Ir(CH₂CHCH₂)(CO)₃_ads → Ir(CO)₃_ads + CH₂CHCH₂_ads on the Ir(211) slab (areal density of preadsorbed CH₂CHCH₂ = 2.2 nm⁻²), 1.82 nm² of surface per periodic cell by r2SCAN+rVV10//rev-vdW-DF2 (remark: the same calculation in rev-vdW-DF2 missed its lab check on clean surfaces' barriers; it may split as it lands; only an estimate, as no saddle converged) -> forward barrier Ea,fwd, referenced to the adsorbed reactant 0.47 eV